DFT results

In1 Rh2 Sm2 [P4/mbm]; r²SCAN; density 9.42 g/cm³; energy above competing phases 23 meV/atom; states at Fermi level 0.58 per eV per atom
KNaIn2Te4 [I-4]; r²SCAN+rVV10; formation energy -0.74 eV per atom
Cs2 Fe2 Li1 S4 [C2]; r²SCAN; net magnetic moment 0.00 μB per atom
Cl1 Hf1 [R-3m]; PBE; net magnetic moment 0.00 μB per atom
Ag1 Er1 Te2 [P3m1]; optB86b-vdW (remark: 4f moments left out); net magnetic moment 0.00 μB per atom
H1 Ta2 [C222]; r²SCAN; density 15.63 g/cm³; energy above competing phases 42 meV/atom; cohesive energy 6.23 eV/atom; states at Fermi level 0.49 per eV per atom
ScNiGa2 [Cmcm]; PBE; net magnetic moment 0.00 μB per atom
Cs1 Se5 Ta1 [C2]; HSE06; computed least direct gap 0.89 eV
As2 Au3 Rb2 [P-3m1]; r²SCAN+rVV10; net magnetic moment 0.00 μB per atom
Heusler Rh2MnGe [Fm-3m]; r²SCAN; largest atomic moment 3.87 μB; magnetisation 1.06 T; size of the spin polarisation at Fermi level 83 %; lead of parallel spins over the best other order 47 meV per magnetic atom [observed: saturation moment per atom 1.07 μB (L2_1)]
Na1 Se3 Ta1 [Cmc21]; r²SCAN; formation energy -0.93 eV per atom
LiRhF6 [R-3]; r²SCAN; formation energy -2.01 eV per atom